First-principles data

tellurium trioxide in Fddd, orthorhombic; DFT-PBE; heat of formation -0.8 eV per atom; vs experiment: TeO3 (R-3c): formation enthalpy -348 kJ/mol, or -0.902 eV/atom (298 K)
Lu2Co3Be14 in R-3m; DFT (r2SCAN); heat of formation -0.2 eV per atom